r2SCAN+rVV10 predicts that a 3-layer stack of WS2 in AbA BcB AbA stacking (sites lettered from the bottom, anions in capitals) has a lattice constant set equal to that of the freestanding monolayer of 3.173 Å, an electrostatic potential of the top vacuum region relative to the bottom one of 0.0 mV and an out-of-plane polarization P_2D (positive upward) of 0.000 pC/m.
r2SCAN + SOC + Boltzmann transport with a constant mean free path predicts that Ga₂La (space group P6/mmm, No. 191) (at the r2SCAN equilibrium geometry) (remark: not checked against measurements; the lattice has imaginary phonons at 295 K in one or more functionals) has a three-axis average of the transverse orbital MR at a field-mean free path product of 100 T nm of 0.65 %, a three-axis average of the transverse orbital MR at a field-mean free path product of 1000 T nm of 25 %, a three-axis-averaged longitudinal orbital magnetoresistance at Bλ = 100 T·nm of 0.22 % and a three-axis-averaged longitudinal orbital magnetoresistance at Bλ = 1000 T·nm of 12 %.
RPBE//r2SCAN+rVV10 predicts that the reaction Mg* + Cl* + H(Me2amd)(g) → Mg(Me2amd)* + HCl(g) (Me2amd = N,N'-dimethylacetamidinate) at a top Mg atom (originally bonded to 5 Cl) on MgCl₂(101̄4) (1.56 nm² slab cell) (remark: not checked against measurements) has a ΔE of ligand uptake of 0.89 eV.
HSE06 on r2SCAN+rVV10 geometries gives HfO₂ (polar orthorhombic Pca2₁) doped with Mg on 3.12% of the cation sublattice and charge-balanced by vacancies on 1.56% of O sites ((001) film with εxx = εyy = 0% in the film plane, one Hf₃₁MgO₆₃ SQS supercell, all polar units switched together via the tetragonal phase) (remark: the tetragonal structure is distorted) a computed bandgap (at the transition state) of 5.91 eV.
r2SCAN+rVV10 on rescaled PBEsol geometries gives a large monolayer island on the (111) surface of Cu (space group Fm-3m) (unreconstructed, Wulff shape at 0 K from the A step (close-packed, with a square microfacet), the B step (close-packed, with a triangular microfacet) and the open step along [11-2]) (remark: this method missed its lab check) a maximum-to-minimum width ratio of the island of 1.14, a total A-step length normalized to the island perimeter of 43 %, an island perimeter fraction L_B/L_total of B steps of 51 % and a relative contribution of open step edges parallel to [112̄] to the island's boundary length of 6 %.
hybrid DFT (HSE06) gives an interstitial O2 molecule in amorphous In-Ga-Zn oxide (In:Ga:Zn = 3:2:1) (at a site beside a void where it rests at charge 0 as a triplet O2 molecule, with O bonded to In at 2.63 Å, and O bonded to no metal) (remark: a learned potential made the glass; not checked against measurements, and a related check on crystals missed; one site in one model) an effective Hubbard correlation energy U of the defect of 0.87 eV.
r2SCAN+rVV10 gives gadolinium-doped wurtzite Ga₀.₇₅Sc₀.₂₅N (4.17% of cation sites) (unstressed, disorder represented by a single Ga₃₄Sc₁₂Gd₂N₄₈ quasirandom cell) a mass density ρ of 5.500 g/cm^3, an effective polar optical phonon frequency in the plane normal to c of 532 cm-1 and an effective polar optical phonon frequency parallel to the c axis of 462 cm-1.
a collision-limit estimate on ωB97M(2)//PBE0-D3(BJ) with Lindemann falloff gives the gas-phase reaction NbCp(CO)4 → NbCp(CO)3 + CO (remark: not checked against measurements; a ground state's spin is unsure; the products need a change of spin) a log k upper limit (base 10, k in s⁻¹) at 300 °C and 100 Pa N₂ of 2.9.
PBE0-D3(BJ)/SMD//B3LYP-D4 gives the aqueous cleavage of the Si-Si bond of Si(SiH3)3-SiH3 (a cluster model of silicon) by HF2⁻ (3 further explicit waters, etchant at 1 mol/L, associative path) (remark: this method missed its lab check; the change with temperature is unreliable) a log10 of the per-bond transition state theory rate in s⁻¹ at 80 °C in 1 M etchant of -9.9.
ωB97M-V//ωB97X-D3(BJ) predicts that gaseous PtBr(CO)2 (name: bromodicarbonylplatinum) (remark: not checked against measurements) has an IE_v of 8.64 eV, an adiabatic ionisation energy of 8.36 eV, a vertical electron affinity of 2.33 eV, an adiabatic electron affinity of 3.07 eV and an anion VDE of 3.84 eV.
transition-state theory on r2SCAN+rVV10 gives the reaction B-O + NH3 → B-NH2 + H-O of one molecule with one B-O bond in borophosphosilicate glass (BPSG) with 3 B and 2 P atoms per 14 Si atoms (Si₂₈B₆P₄O₇₅ cell) (one scissile bond (1.37 Å, chosen for a low TS), attacked B center bound to 3 O, leaving-group O to 1 B and 1 Si at 144° to the scissile bond) (remark: not checked against measurements; the glass is a bond-switching model; other bonds change too; may be several orders of magnitude too high; the highest of 3 saddles; rough, as the saddle's unstable mode wasn't resolved; no tunnelling or back reaction) a log10 of the rate constant in s⁻¹ from the pre-reaction complex at 25 °C of -1.5 and a log10 of the reaction rate per bond in s⁻¹ at 25 °C, in equilibrium with the gas at 1 bar of -3.3.
harmonic transition-state theory on rev-vdW-DF2 predicts that the decomposition CH₃CNC(CH₃)NC(CH₂)CH₂* → CH₂C(CH₂)NC(CH₃)NCCH₂* + H* over Ni-terminated δ-Ni₂Si(100), indexed with b < a < c (remark: this method missed its lab check on barriers) has a decadic logarithm of the forward rate coefficient in s⁻¹ at 200 °C of 6.2, a decadic logarithm of the forward rate coefficient in s⁻¹ at 300 °C of 7.2, a decadic logarithm of the forward rate coefficient in s⁻¹ at 400 °C of 7.9 and a log₁₀(k_−1/s⁻¹), reverse step, per site with θ = 1 for each reacting adsorbate, T = 300 °C of 7.7.
transition-state theory on rev-vdW-DF2//r2SCAN+rVV10 gives the reaction [C4H9S]* + MoO2Cl2 → Cl* + [C4H9S]MoO2Cl at a full inhibitor layer of butanethiol (bound by BuSH + OH* → C4H9S* + H2O; 3.1 per nm²) on amorphous Ta₂O₅ surface with an OH density of 4.7 nm⁻² (in-plane cell area 1.27 nm², pressure of the gas 10 Pa) (remark: not checked against measurements; an unconfirmed saddle; one patch of a glass that a learned potential made; the slab has a lower form; with estimated vibrations) an Arrhenius activation energy of the reaction from the adsorbed state at 400 °C of 0.50 eV, a log10(k/s⁻¹) from the adsorbed state at 400 °C of 9.5, a log10 of the rate constant of the reverse reaction in s⁻¹ at 400 °C of 7.3 and a decadic logarithm of the reaction probability per incident molecule at 400 °C of -3.9.
HSE06 on r2SCAN geometries gives an O atom (bonded to 3 In and 1 Ga; to 2 In and 1 Ga without the defect; 3.61 Å from the defect) at interstitial H (charge -1; as H on metal; nearest metals In at 1.7 Å, Ga at 2.3 Å, In at 3.0 Å, Ga at 3.2 Å and Ga at 3.2 Å) in amorphous oxide of In and Ga in the atomic ratio 3:1 (remark: such values missed their lab check; a learned potential made the glass; the structure isn't a minimum in HSE06; usually not the lowest form at this charge; includes a lasting rearrangement of the glass) a ¹⁷O QCC (C_Q) of -3.17 MHz.
r2SCAN+rVV10 gives bis(cyclopentadienyl)dihydridomolybdenum adsorbed on a full inhibitor layer of (dimethylamino)trimethylsilane (bound by SiMe3(NMe2) + H* → SiC3H9* + C2H7N; 2.7 per nm²) on amorphous Al₂O₃ surface with an OH density of 7.2 nm⁻² (in-plane cell area 1.11 nm²) (remark: one patch of a glass that a learned potential made; the slab has a lower form) a shortest distance from the molecule's C to an inhibitor's H of 2.63 Å, a vertical position of the precursor's Mo atom relative to the topmost non-hydrogen atom of the unperturbed layer, positive above of 1.4 Å and a total Bader charge of the adsorbed molecule of 0.01 e.
DFT (PBEsol) predicts that t-ZrO₂:Cd (P42/nmc) with 6.25% Cd on the cation sublattice and 3.12% charge-compensating V_O on the O sublattice (unstressed, disorder represented by a single Zr₃₀Cd₂O₆₂ quasirandom cell) (remark: the same calculation in r2SCAN+rVV10 missed its lab check) has an orientationally averaged static dielectric constant, clamped cell of 47.1, a lowest principal static dielectric constant at constant strain of 23.5, an intermediate principal low-frequency dielectric constant at constant strain, ionic plus electronic of 54.4 and a highest principal static k value at fixed strain of 63.4.
r2SCAN+rVV10 on rescaled rev-vdW-DF2 geometries gives outward transport of fluorine atoms at the NiSi₂ (111) facet terminated by silicon (θ_F = 2.0 nm⁻², IS: lowest subsurface minimum at depth ≤ 2.58 Å, FS: lowest on-surface minimum) (remark: not checked against measurements; a whole plane shifted sideways, so it may depend on the slab's size; a lower route may have been missed) an Ea (overall, without ZPE) of 0.87 eV.
PBE0-D3(BJ) predicts that gaseous Al(CH3CH(CH2)CH3)2(CH3O) has an Al–C distance, centre to ligand of 1.97 Å, an Al–O distance, centre to ligand of 1.701 Å, an IAO partial charge of the central Al atom of 1.17 e and a Bader charge of the central Al atom of 2.34 e.
HSE06 on r2SCAN geometries predicts that a Ga atom (bonded to 5 O; 3.76 Å from the defect) at interstitial H (charge -1; as H on metal; nearest metals Zn at 1.6 Å, Zn at 1.7 Å, In at 3.2 Å, In at 3.4 Å and Zn at 3.4 Å) in amorphous InGaZnO4 of low density (5.53 g/cm³) (remark: such values missed their lab check; a learned potential made the glass; usually not the lowest form at this charge) has a C_Q(⁷¹Ga) of -17.0 MHz.
r2SCAN ΔSCF gives interstitial O next to interstitial O in cubic Y2O3 (space group Ia-3) (charge -2, atom: O with 4 Y at 2.16 to 2.23 Å and 6 O at 2.61 to 2.70 Å, part of the defect) (remark: such values missed their lab check) an EB(O 1s) − EB(O 1s, perfect crystal) of -1.32 eV, an initial-state O 1s binding-energy shift with respect to the pristine crystal of -1.42 eV and a core-hole screening component of the oxygen 1s XPS chemical shift vs. the defect-free crystal of 0.10 eV.
HSE06-D3(BJ)//r2SCAN+rVV10 predicts that the reaction [C5H8O2]H* + RuO4 → [C5H8O2]ORuO2(OH)* at a full inhibitor layer of pivalic acid (bound by tBuCOOH + NH2* → C5H9O2* + NH3; 3.4 per nm²), less one molecule per cell, on amorphous Si3N4 with 4.3 NH2 and 4.3 NH per nm² (1.16 nm² cell) (remark: not checked against measurements; an unconfirmed saddle; its edge-sharing tetrahedra may be unusually reactive; one patch of a glass that a learned potential made; the slab has a lower form) has an energy of the transition state with respect to the separated reactants of 0.50 eV and a reaction barrier from the adsorbed state of 1.18 eV.
RPBE//rev-vdW-DF2 predicts that the elementary step Ta(NH)Cl₅(ad) → TaCl₅(ad) + NH(ad) on ε-TaN(101̄1) terminated by N atoms (remark: further bonds break past the saddle) has an activation barrier relative to the adsorbed reactant of 1.12 eV.
LAK ΔSCF on r2SCAN geometries gives an O atom (neighbours Zn at 1.89 Å (which has 4 O), Zn at 1.98 Å (3 O), Zn at 2.05 Å (4 O), Zn at 2.27 Å (4 O); 2.54 Å from the defect) at an O vacancy holding two H (charge 0; as two H on metals; the missing O was bonded to 1 In and 3 Zn; nearest metals Zn at 1.8 Å, In at 2.1 Å, Zn at 2.1 Å, Zn at 2.6 Å and Zn at 3.5 Å) in amorphous mixed oxide of indium, gallium and zinc in the atomic proportions 1:1:2 (remark: not checked against measurements; a learned potential made the glass) an O 1s core-level binding energy shift relative to the O average in the defect-free film of 0.16 eV.
ωB97M-V//ωB97X-D3(BJ) predicts that the HfCl⁺ + H dissociation pathway of isolated HfHCl⁺ (remark: not checked against measurements; spin-contaminated) has a dissociation energy D_0 of 2.59 eV.